Calculated properties

crystal & symmetry & system & method & remark & result & experimental value \\
\hline
dialuminum trisulfide (Al2S3) & No. 9 & - & r2SCAN & - & volume 22 Å³/atom & - \\
Li5PrZnSb3 & No. 160 & - & r2SCAN+rVV10 & 4f moments left out & magnetic moment 0.0 μB/atom & - \\
CaBi2Se4 & R-3m & - & r2SCAN & - & electronic permittivity by r2SCAN 10.93 & - \\
Y3Mg2Cu3Tl & Amm2 & - & r2SCAN & - & shear modulus 30 GPa; Young's modulus 79 GPa & - \\
YPtIn2 & Cmcm & compare: elements & RPBE & - & volume in RPBE 23.08 Å³ per atom; formation energy in RPBE -0.723 eV per atom & - \\
PtBe4Al & No. 216 & - & r2SCAN & - & formation energy -0.5 eV/atom & - \\
Mn3F8 & No. 2 & - & r2SCAN+U & - & formation energy -2.8 eV/atom & - \\
Ag2CdSiSe4 & No. 121 & - & r2SCAN+rVV10 & - & density 5.52 g/cm³; energy above competing phases 30 meV/atom; cohesive energy 3.32 eV/atom & - \\
low quartz (silicon(IV) oxide) & - & - & PBE & - & bulk modulus 32 GPa & bulk modulus = 37 GPa (quartz, 298 K) \\
TaSe4 & C2/m & - & r2SCAN+rVV10 & - & magnetic moment 0.0 μB/atom & - \\
VCoB4 & No. 191 & - & r2SCAN & - & magnetic moment 0.0 μB/atom & - \\
MnBe2C2 & No. 164 & - & r2SCAN & - & magnetic moment 0.0 μB/atom & - \\